B on Si's site with added H near the interface of pseudomorphic Si0.75Ge0.25 on Si(001) (in the Si<sub>0.75</sub>Ge<sub>0.25</sub>, 3.4 Å away from interface 1) was studied in HSE06 (remark: one site in one model; shallow levels aren't counted), where its stable charge across the gap of Si0.75Ge0.25 equals 0.00 e. Within HISS, B substituting for Si near the interface of HfO<sub>2</sub>/SiO<sub>2</sub> on Si<sub>0.75</sub>Ge<sub>0.25</sub>(001) pseudomorphically strained to Si (7.3 Å from interface 1 into the Si<sub>0.75</sub>Ge<sub>0.25</sub>, whose upper (001) face abuts SiO<sub>2</sub>) (remark: one site in one model; shallow levels aren't counted) is found to have a stable charge across the gap of Si0.75Ge0.25 of -1 e.